Simulation summary

Within transition-state theory on HSE06-D3(BJ)//r2SCAN+rVV10, the reaction [C6H5N]H* + Ru(EtCp)2 → [C6H5N]Ru(EtCp)* + EtCpH (Ru(EtCp)2 = bis(ethylcyclopentadienyl)ruthenium) at a full inhibitor layer of aniline (bound by aniline → C6H6N* + H*; 2.7 per nm²) on bare amorphous Al2O3 (1.11 nm² cell, gas at 10 Pa) (remark: not checked against measurements; one patch of a glass that a learned potential made; the separated products may be too high; with estimated vibrations) is found to have an Ea for desorption of the gaseous product (Arrhenius, 250 °C) of 0.60 eV and a log10[k_des(product) (s⁻¹)] at 250 °C of 12.2.
The reaction [C3H4F3S]* + MoO2Cl2 → Cl* + [C3H4F3S]MoO2Cl* at a full inhibitor layer of CF3C2H4SH (bound by CF3C2H4SH → C3H4SF3* + ½ H2; 5.9 per nm²), less one molecule per cell, on clean molybdenum (110) surface (1.54 nm² surface unit cell, gas-phase pressure of 10 Pa) was studied in transition-state theory on r2SCAN+rVV10 (remark: not checked against measurements; from a constrained structure, not a true saddle; the reference layer relaxed to a lower form; the top may be a constrained point on the way into the layer; with estimated vibrations), where its log10(ν / s⁻¹) of the reaction out of the adsorbed state at 400 °C equals 12.2 and its log10 k_fwd (k_fwd in s⁻¹, adsorbed reactant) at 400 °C equals 4.8.
HfCl4 adsorbed on a full inhibitor layer of (dimethylamino)dimethyl(octyl)silane (bound by SiMe2(nOct)(NMe2) + H* → SiC10H23* + C2H7N; 2.8 per nm²) on a-SiO₂ slab with 4.1 surface OH per nm² (supercell area of 1.45 nm²) was studied in transition-state theory on rev-vdW-DF2//r2SCAN+rVV10 (remark: not checked against measurements; one patch of a glass that a learned potential made; the slab has a lower form; with estimated vibrations), where its Arrhenius E_des for intact molecular desorption at 250 °C equals 0.45 eV, its log10 of the first-order rate constant for molecular desorption in s⁻¹ at 150 °C equals 11.0, its log10 of the first-order rate constant for molecular desorption in s⁻¹ at 250 °C equals 12.1 and its log10 of the first-order rate constant for molecular desorption in s⁻¹ at 350 °C equals 12.8.
Within transition-state theory on optB88-vdW//r2SCAN+rVV10, the reaction [C3H3N2]* + Ru(tmm)(CO)3 → [C3H3N2]Ru(tmm)(CO)2* + CO (Ru(tmm)(CO)3 = tricarbonyl(trimethylenemethane)ruthenium) at a full inhibitor layer of imidazole (bound by imidazole → C3H3N2* + ½ H2; 3.9 per nm²), less one molecule per cell, on clean TiN(100) (1.78 nm² surface unit cell, gas-phase pressure of 10 Pa) (remark: not checked against measurements; an unconfirmed saddle; with estimated vibrations) is found to have an Ea(from adsorbed state, 250 °C) in the Arrhenius rate law of 1.31 eV, a log10 k_fwd (k_fwd in s⁻¹, adsorbed reactant) at 250 °C of 0.4, a log10 of the backward rate constant (s⁻¹) at 250 °C of 7.6 and a log10 of the fraction of impinging molecules that react at 250 °C of -5.3.
The reaction Ge-H* + SiH3Cl → Ge-Cl* + SiH4 on Si0.5Ge0.5(100)-(2×1), with one H on each dimer atom (1.22 nm² cell, gas at 10 Pa) was studied in transition-state theory on HSE06-D3(BJ)//r2SCAN+rVV10 (remark: not checked against measurements; one random arrangement of the alloy), where its log10[k_des(product) (s⁻¹)] at 250 °C equals 12.6.
Within transition-state theory on optB88-vdW//r2SCAN+rVV10, MoCl5 adsorbed on a full inhibitor layer of ethanol (bound by EtOH → C2H5O* + ½ H2; 5.4 per nm²), less one molecule per cell, on bare Co(0001) (1.47 nm² cell, gas at 10 Pa) (remark: not checked against measurements; the reference layer relaxed to a lower form; with estimated vibrations) is found to have a log10 of the equilibrium fractional coverage of the molecular (non-dissociated) precursor state at 400 °C, ignoring its reactions of 0.0.
Within r2SCAN+rVV10, the reaction O-H* + Hf(MeCp)2Me(OMe) → O-Hf(MeCp)2Me* + MeOH (Hf(MeCp)2Me(OMe) = methoxo(methyl)bis(methylcyclopentadienyl)hafnium) on amorphous Si2N2O with 1.7 NH2, 3.4 OH and 3.4 NH per nm² (1.18 nm² cell) (remark: not checked against measurements; its edge-sharing tetrahedra may be unusually reactive; one patch of a glass that a learned potential made; the slab has a lower form) is found to have an adsorbed-product state energy with respect to the isolated reactants of -0.75 eV, a ΔE, separated reactants → separated products of -0.61 eV and an energy required to desorb the gaseous product of 0.14 eV.
Within rev-vdW-DF2//r2SCAN+rVV10, H2O adsorbed on a full inhibitor layer of butanal (bound by butanal → C4H7O* + ½ H2; 5.4 per nm²) on clean platinum (111) surface (supercell area of 1.67 nm²) (remark: r2SCAN+rVV10 missed its lab check on layers' densities and losses) is found to have an E_ads of the molecule (negative = bound) of -0.08 eV.
Within r2SCAN+rVV10, the reaction C8H18O3P* + H2O → OctPO3H2 + OH* at a full inhibitor layer of octylphosphonic acid (bound by OctPO3H2 → PC8H18O3* + ½ H2; 5.4 per nm²) on clean copper (111) surface (supercell area of 1.48 nm²) (remark: this method missed its lab check on layers' densities and losses; a higher saddle may lie on the way; an unconfirmed saddle; includes a rearrangement of the surface; other bonds change too) is found to have an activation energy Ea referenced to the adsorbed state of 0.69 eV.
Within r2SCAN+rVV10, the reaction MoO2Cl2 → MoO2Cl* + Cl* at a full inhibitor layer of aniline (bound by aniline → C6H6N* + ½ H2; 3.0 per nm²), less one molecule per cell, on clean rhodium (111) surface (supercell area of 0.99 nm²) (remark: not checked against measurements; r2SCAN+rVV10's magnetism here may be an artefact) is found to have an apparent activation energy relative to the separated reactants of -1.81 eV, an activation energy Ea referenced to the adsorbed state of 0.96 eV and an adsorbed-product state energy with respect to the isolated reactants of -1.87 eV.
The reaction MoO2Br* + H2 → (MoO2Br·H2)* (with its H-H bond parted) on O-MoO₂Br* product of O-H* + MoO₂Br₂ → O-MoO₂Br* + HBr on hydroxylated monoclinic ZrO₂(-111) with 4.5 bridging OH/nm² (supercell area of 1.33 nm²) was studied in r2SCAN+rVV10 (remark: not checked against measurements; a structure isn't fully relaxed), where its adsorbed-product state energy with respect to the isolated reactants equals 0.12 eV.
H2O adsorbed on a full inhibitor layer of diethyl sulfide (bound by Et2S → C2H5S* + C2H5*; 2.7 per nm²) on bare W(110) (1.48 nm² cell, gas at 10 Pa) was studied in transition-state theory on rev-vdW-DF2//r2SCAN+rVV10 (remark: r2SCAN+rVV10 missed its lab check on layers' densities and losses; the reference surface relaxed to a lower form), where its log10 of the equilibrium fractional coverage of the molecular (non-dissociated) precursor state at 250 °C, ignoring its reactions equals -8.6.
Within transition-state theory on r2SCAN+rVV10, the reaction HfCl4 → HfCl3* + Cl* at a full inhibitor layer of (dimethylamino)trimethylsilane (bound by SiMe3(NMe2) → SiC5H14N* + H*; 2.7 per nm²), less one molecule per cell, on unpassivated (111)-oriented CoSi₂ with a terminal Si-Co-Si trilayer (1.10 nm² surface unit cell, gas-phase pressure of 10 Pa) (remark: not checked against measurements; from a constrained structure, not a true saddle; the top may be a constrained point on the way into the layer; with estimated vibrations) is found to have a log10 of the backward rate constant (s⁻¹) at 250 °C of 6.6 and a log10(forward TOF / s⁻¹) at 250 °C, without the back reaction of 3.5.
Within optB88-vdW//r2SCAN+rVV10, HfCl4 adsorbed on a full inhibitor layer of ethanol (bound by EtOH + OH* → C2H5O* + H2O; 3.4 per nm²) on a-MoO₃ with 4.1 OH/nm² (Mo native oxide model) (supercell area of 1.46 nm²) (remark: not checked against measurements; one patch of a glass that a learned potential made) is found to have an E_ads of the molecule (negative = bound) of -1.69 eV.
Within transition-state theory on optB88-vdW//r2SCAN+rVV10, the reaction C2H5S* + H2O → EtSH + OH* at a full inhibitor layer of ethanethiol (bound by EtSH + OH* → C2H5S* + H2O; 3.3 per nm²) on a-HfO₂ slab with 6.7 surface OH per nm² (1.19 nm² surface unit cell, gas-phase pressure of 10 Pa) (remark: r2SCAN+rVV10 missed its lab check on layers' densities and losses; one patch of a glass that a learned potential made; the reference surface relaxed to a lower form; the saddle may be that of another motion) is found to have a log10 of the net rate per site in s⁻¹ at 150 °C, ignoring competing reactions of -0.4, a log10 of the net rate per site in s⁻¹ at 250 °C, ignoring competing reactions of -0.3, a log10 of the net rate per site in s⁻¹ at 350 °C, ignoring competing reactions of -0.2 and a log10 of the net rate per site in s⁻¹ at 450 °C, ignoring competing reactions of -0.2.
Within RPBE//r2SCAN+rVV10, HfCl4 adsorbed on bare tetragonal W2N(001), of the β-Mo2N type (1.46 nm² cell) (remark: not checked against measurements; its electronic state is in doubt; the slab has a lower form) is found to have an E_ads of the molecule (negative = bound) of -2.04 eV.